DFT results

| Compound | Space group | Method | Rigidity modulus [GPa] | Elastic modulus (E) [GPa] |
|---|---|---|---|---|
| Sc12Ti3Fe5Ni3Be | R3m | r2SCAN | 39 | 101 |
| Mn2NiCuSb2 | F-43m | r2SCAN | 50 | 130 |